Ti2CrCN2 (P-3m1), -2.25% biaxial strain in the (11-20) plane
functional: PBEsol
a: 2.949 Å
lattice parameter c: 6.973 Å
volumetric mass density: 5.832 g cm⁻³
average nearest-neighbour interatomic distance: 2.037 Å
d_min(N–first shell): 2.006 Å
maximum first-shell bond length around nitrogen: 2.103 Å